Simulation summary

DFT (r2SCAN) predicts that Rb3H6TeO6Cl3 (space group R-3c, rhombohedral) has a percent change of axes for 1 percent of volume (a) of 0.17 and a percent change of axes for 1 percent of volume (c) of 0.67.
DFT (r2SCAN) gives FeLiAs (space group P4/nmm, tetragonal) a percent change of axes for 1 percent of volume (a) of 0.33 and a percent change of axes for 1 percent of volume (c) of 0.34.
DFT (r2SCAN) predicts that ZnTi2N MAX phase has a percent change of axes for 1 percent of volume (a) of 0.31 and a percent change of axes for 1 percent of volume (c) of 0.38.
DFT (r2SCAN) predicts that Zn7MgO8 (space group P3m1, trigonal) has a percent change of axes for 1 percent of volume (a) of 0.32 and a percent change of axes for 1 percent of volume (c) of 0.35.
DFT (r2SCAN) predicts that α-BiAsO4 has a percent change of axes for 1 percent of volume (a) of 0.19, a percent change of axes for 1 percent of volume (b) of 0.55 and a percent change of axes for 1 percent of volume (c) of 0.10.
DFT (r2SCAN) predicts that Sn4Pd (space group Ccce, orthorhombic) has a percent change of axes for 1 percent of volume (a) of 0.28, a percent change of axes for 1 percent of volume (b) of 0.40 and a percent change of axes for 1 percent of volume (c) of 0.32.
r2SCAN+rVV10 predicts that α-GeTe has a percent change of axes for 1 percent of volume (a) of 0.17 and a percent change of axes for 1 percent of volume (c) of 0.66.
DFT (r2SCAN) predicts that Al2CuAsSe2 (space group I-4m2, tetragonal) has a percent change of axes for 1 percent of volume (a) of 0.32 and a percent change of axes for 1 percent of volume (c) of 0.36.